TiNiSi2 (#123), palladium dopant on a nickel site, 25% Pd doping by WC -> mean density of states in a window of roughly ±0.4 eV centred on EF 0.501 states/eV per atom
ZnHgSTe (#160), bismuth dopant on a tellurium site, 1 out of 7 by PBE -> unit-cell parameter a 4.312 angstrom, unit-cell parameter c 21.13 angstrom, average of the 4 shortest interatomic distances from the doping site 2.733 angstrom, relative change in volume per atom 0.775 %
InGaNAs(11-20) slab (#160), 7.1 Å thick layer by RPBE -> electron affinity 4.18 eV
TiB (Pnma), (001) surface, 11.3 Å film by LDA (remark: doubtful: it includes the strain energy of another functional's geometry) -> surface energy σ 3.55 J/m^2
Hf2SnGeO8 (Immm) by MACE-MPA-0 (machine-learned potential) -> arithmetic mean of the Voigt and Reuss shear moduli 93.56 GPa, Young's modulus (Voigt–Reuss–Hill average) 240.1 GPa, largest normal-mode wavenumber at the simulation cell's Brillouin-zone center 751.1 1/cm, excess enthalpy over a mechanical mixture of Cmmm HfGeO4 and Cmmm HfSnO4 7.021 meV per atom, νH 0.283, longitudinal acoustic velocity (polycrystalline average) 6.283 km/s
RuAl2 (#139) by PBE -> heat of formation -0.65 eV atom⁻¹
half-Heusler ScAuSn (F-43m), neutral Sc vacancy, 24-atom cell by PBEsol -> average outward displacement of the defect's nearest neighbors 0.012 angstrom, maximum host-atom displacement 0.056 angstrom
CoPt3Si4 (#6) by r²SCAN -> average volume per atom 14.1 Å³ per atom